[rVV10] ErHBr₂ (space group P6₃/mmc): calculated band gap = 0.0 eV
[GGA-PBEsol] AuPdIn₂ (space group Pm) (remark: doubtful: it relaxed to a cell whose proportions differ from the given one's by over 8%; without LO-TO splitting): highest zone-center phonon = 169 cm-1
[HSE12] W₂InGaO₈ (space group Imm2), at 4.5 GPa: density of states within about 0.4 eV of the Fermi level = 0.203 states/eV per atom
[HSE06] CaSnF₆ (space group Fm3̄m): calculated band gap = 8.1 eV
[rev-vdW-DF2] Y₂HfN₃ (space group P3̄m1): density of states within about 0.2 eV of the Fermi level = 0.186 states/eV per atom
[MACE-MPA-0 (machine-learned potential)] SrMgTaPt2 (space group I-4m2) (remark: without LO-TO splitting): highest zone-center phonon = 284 cm-1
[GGA-PBEsol] In3GaSb4 (space group P-4m2): formation energy = -0.1 eV/atom
[HSE06] V₂NbFe (space group Fm3̄m): volume = 13 Å³/atom